With PBEsol, we obtain for MgScCu2Ga2 (space group P-3m1) a ρ0λ within the basal plane of 13.07 10⁻¹⁶ Ω m², a product of resistivity and electron mean free path along the c direction of 8.260 10⁻¹⁶ Ω m², a νH of 0.247, a longitudinal acoustic velocity (polycrystalline average) of 5.097 km/s, a polycrystalline shear wave velocity of 2.953 km/s and an elastic Debye temperature θD of 389.6 K.

Calculations on Mo2RuAl (space group P4mm) (on the lattice of Mo2RuCu) with r2SCAN yield a ρ0λ within the basal plane of 10.29 10⁻¹⁶ Ω m² and a product of resistivity and electron mean free path along the c direction of 11.35 10⁻¹⁶ Ω m².

Calculations on TaAu2 intermetallic (space group I4/mmm) with PBEsol yield a ρ0λ within the basal plane of 12.34 10⁻¹⁶ Ω m² and a product of resistivity and electron mean free path along the c direction of 12.11 10⁻¹⁶ Ω m².

Calculations on hafnium monosulfide (space group P63/mmc) with r2SCAN yield a ρ0λ within the basal plane of 19.93 10⁻¹⁶ Ω m² and a product of resistivity and electron mean free path along the c direction of 23.33 10⁻¹⁶ Ω m².

With r2SCAN, we obtain for LaYSiSe (space group R3m) a ρ0λ within the basal plane of 78.29 10⁻¹⁶ Ω m² and a product of resistivity and electron mean free path along the c direction of 100.1 10⁻¹⁶ Ω m².

With PBEsol, we obtain for Ti2InGa intermetallic (space group P4/mmm) (on the lattice of Ti2InAl) a ρ0λ within the basal plane of 8.542 10⁻¹⁶ Ω m² and a product of resistivity and electron mean free path along the c direction of 39.49 10⁻¹⁶ Ω m².

Calculations on TiIrGeSi (space group P4mm) (on the lattice of RuIrGeSi) with r2SCAN yield a ρ0λ within the basal plane of 12.13 10⁻¹⁶ Ω m² and a product of resistivity and electron mean free path along the c direction of 13.53 10⁻¹⁶ Ω m².

With PBEsol, we obtain for Hf3Ag (space group P4/mmm) a ρ0λ within the basal plane of 13.75 10⁻¹⁶ Ω m², a product of resistivity and electron mean free path along the c direction of 24.22 10⁻¹⁶ Ω m², a νH of 0.300, a longitudinal acoustic velocity (polycrystalline average) of 3.824 km/s, a polycrystalline shear wave velocity of 2.042 km/s and an elastic Debye temperature θD of 249.6 K.

With PBEsol, we obtain for Ti2ZnGa3 (space group R-3m) a ρ0λ within the basal plane of 21.09 10⁻¹⁶ Ω m², a product of resistivity and electron mean free path along the c direction of 23.85 10⁻¹⁶ Ω m², a νH of 0.213, a longitudinal acoustic velocity (polycrystalline average) of 5.949 km/s, a polycrystalline shear wave velocity of 3.594 km/s and an elastic Debye temperature θD of 481.2 K.

With PBEsol, we obtain for Zr4RuCu intermetallic (space group P4/mmm) a ρ0λ within the basal plane of 10.43 10⁻¹⁶ Ω m², a product of resistivity and electron mean free path along the c direction of 32.83 10⁻¹⁶ Ω m², a νH of 0.312, a longitudinal acoustic velocity (polycrystalline average) of 5.150 km/s, a polycrystalline shear wave velocity of 2.693 km/s and an elastic Debye temperature θD of 338.1 K.

Calculations on La2RuRhGe2 (lanthanum ruthenium rhodium germanide) (space group P-4m2) with PBEsol yield a ρ0λ within the basal plane of 26.21 10⁻¹⁶ Ω m², a product of resistivity and electron mean free path along the c direction of 20.36 10⁻¹⁶ Ω m², a νH of 0.286, a longitudinal acoustic velocity (polycrystalline average) of 4.031 km/s, a polycrystalline shear wave velocity of 2.206 km/s and an elastic Debye temperature θD of 264.5 K.

With r2SCAN, we obtain for NbZnIn2 intermetallic (space group P4/mmm) a ρ0λ within the basal plane of 13.60 10⁻¹⁶ Ω m² and a product of resistivity and electron mean free path along the c direction of 12.97 10⁻¹⁶ Ω m².

With r2SCAN, we obtain for LaYGa2 intermetallic (space group P4/mmm) a ρ0λ within the basal plane of 17.17 10⁻¹⁶ Ω m² and a product of resistivity and electron mean free path along the c direction of 29.11 10⁻¹⁶ Ω m².

Calculations on Pt2Al intermetallic (space group I4/mmm) with MS0 yield a ρ0λ within the basal plane of 7.934 10⁻¹⁶ Ω m² and a product of resistivity and electron mean free path along the c direction of 9.568 10⁻¹⁶ Ω m².

With r2SCAN, we obtain for La2GaTe (lanthanum gallium telluride) (space group R-3m) a ρ0λ within the basal plane of 20.80 10⁻¹⁶ Ω m² and a product of resistivity and electron mean free path along the c direction of 70.05 10⁻¹⁶ Ω m².

Calculations on Zr2CO (space group R-3m) with r2SCAN+SOC yield a ρ0λ within the basal plane of 9.611 10⁻¹⁶ Ω m² and a product of resistivity and electron mean free path along the c direction of 30.40 10⁻¹⁶ Ω m².